Computed values

Within PBEsol, InAlGe (P63/mmc, No. 194) (at a pressure of 4 GPa) is found to have an a-axis length of 4.608 Å, a c of 6.286 Å, a mass density of 6.160 g cm⁻³, a mean nearest-neighbor separation of 2.804 Å, a min. Ge–1NN distance of 2.661 Å and a distance from Ge to its farthest first-shell neighbor of 2.661 Å.

Within PBE, PbZnSSe (P3m1, No. 156) (remark: without LO-TO splitting) is found to have a maximum zone-center phonon frequency (no LO-TO splitting) of 278 cm-1.